Calculated properties

SrTa2O6 (C2/m, no. 12) / DFT (r2SCAN) / average distance between Ta and its 6 nearest neighbours 2.022 Å
Mn3PtS8 (R-3m, no. 166), 2D form, layer number N = 1 / rVV10 / cleavage energy Ecl 0.40 J m-2
VIr2 (001) surface (I4_1/amd, no. 141), 17.3 Å thin film / DFT (r2SCAN) / γ_surf 3.47 J m-2
WMo3P6As2 (Cm, no. 8) / r2SCAN+SOC / density of states within about 0.4 eV of the Fermi energy 0.180 states/eV per atom
Pt3Ag5 (Cmmm, no. 65) / DFT (r2SCAN) / lattice parameter along the a axis 7.965 Å / cell parameter along the b axis 8.275 Å / cell length c 3.979 Å / density 14.24 g/cm³ / mean NN distance 2.800 Å / average distance between Pt and its 12 nearest neighbours 2.850 Å
ZrCo2P2, (100)-oriented film, thickness: approx. 7 Å, indexing: ordered cell / DFT (PBEsol) / work function φ 4.58 eV
Hf3SnSe6Te2 (Cm, no. 8), 2D form, 2-layer stack / r2SCAN+D3(BJ) / cleavage energy Ecl 0.32 J m-2
Ta2Nb7 (C2/m, no. 12), Nb-site Hf (Hf_Nb) (site 1 of 4), on 1 of 28 sublattice sites / DFT (r2SCAN) / density of states within about 0.4 eV of the Fermi energy 1.320 states/eV per atom
SrSbS2I (110) surface (P2_1/m, no. 11), 8.4 Å thin film / SOGGA / E_vac − E_CBM 3.86 eV
Rb2RhF6 (P-3m1), (11-20) surface, 11.8 Å film / DFT (r2SCAN) / IP 6.22 eV
CsRbHOCl (Cm) / N12 / electron band mass 0.45 mₑ
K2NbRuO6 (Fm-3m, no. 225), neutral H interstitial (H_i), relative to the pure elements, supercell of 40 atoms / r2SCAN+SOC (remark: doubtful: it includes the strain energy of another functional's geometry) / defect formation enthalpy ΔHf -0.44 eV
Mg3V2O8 (R-3m), (0001) surface, 9.1 Å film / hybrid DFT (HSE06) / mean NN distance 1.729 Å / film thickness t from the outermost nuclear positions 6.941 Å / minimum distance between any two atoms 1.661 Å
TaAs2 (I4/mmm, no. 139) / r2SCAN+SOC (remark: doubtful: it includes the strain energy of another functional's geometry) / formation energy -0.23 eV atom⁻¹
tavorite-type LiNiSO4F, neutral S-on-Ni antisite defect (S_Ni) (site 1 of 2), calculated in a cell of 32 atoms / DFT (PBEsol) / total spin moment per cell 0.000 μB / largest atomic spin magnetic moment 1.605 μB
Ca3MgNb2N6 (P1, no. 1) / DFT (r2SCAN) / electron band mass 0.96 mₑ
Ge3C2 (110) surface (Imm2, no. 44), 4.9 Å thin film / r2SCAN+SOC (remark: doubtful: it includes the strain energy of another functional's geometry) / γ_surf 1.70 J m-2
La2Y2PtCu3 (Pmm2, no. 25) / r2SCAN+rVV10 / formation energy -0.46 eV atom⁻¹
RhPd3Te6 (R3, no. 146), neutral vacant Te site (Va_Te) (site 1 of 2), calculated in a cell of 30 atoms / DFT (r2SCAN) / density of states within about 0.4 eV of the Fermi energy 0.535 states/eV per atom
Co3NiS8 (C2/m, no. 12) / rVV10 / density of states within about 0.4 eV of the Fermi energy 0.711 states/eV per atom
LiYMo3O8 (P3m1, no. 156) / AM05 / calculated widest gap in the density of states around EF 1.294 eV / calculated occupied-unoccupied gap 1.294 eV
Nb3N2 (R-3c, no. 167) / PBEsol+DMFT / max. long-lived d moment (PM state) 0.076 μB / maximum instantaneous local moment of a d shell 1.646 μB / quasiparticle mass enhancement factor m*/mb 1.093
SrAgIn2 (11-20) surface (R-3m, no. 166), 9.3 Å thin film / DFT (LDA) / work function φ 3.91 eV
Fe3B2 (P4/mbm), (101) surface, 7.5 Å film / hybrid DFT (HSE06) / magnetization M 1.54 μB/atom
ordered HgSe0.75Te0.25 (Pmn2_1, no. 31), neutral vacant Hg site (Va_Hg) (site 1 of 3), calculated in a cell of 32 atoms / sX-LDA (remark: doubtful) / total spin moment per cell 2 μB
Pt3Cu4Al (R3m, no. 160), Cu-site Mn (Mn_Cu) (site 4 of 4), 25% Mn-doped / DFT (PBEsol) / density of states within about 0.4 eV of the Fermi energy 0.693 states/eV per atom / near-EF spin polarization 5.57 % / total spin moment per cell 3.549 μB / largest atomic spin magnetic moment 3.283 μB
Ru4RhAl5 (110) surface (P4/m, no. 83), 9.4 Å thin film / HISS / calculated band gap 0.00 eV
Nb2Ru7Al5 (P2/m) / SCAN (remark: doubtful: the average over energy may be far from the value at the Fermi level itself, and can even change the other way) / density of states within about 0.4 eV of the Fermi energy 0.476 states/eV per atom
NiCuSn6 (R-3, no. 148) / rVV10 / density of states within about 0.4 eV of the Fermi energy 0.457 states/eV per atom
MnNiS4 (C2/m, no. 12) / rev-vdW-DF2 / density of states within about 0.4 eV of the Fermi energy 0.462 states/eV per atom / near-EF spin polarization -23.06 % / largest atomic spin magnetic moment 2.506 μB
ScAuAg (P4/nmm), (100) surface, 3.5 Å film / DFT (PBEsol) / γ_surf 1.54 J m-2
Ca2SiS4 (Fddd, no. 70) / DFT (r2SCAN) / average volume per atom 24.2 Å³ per atom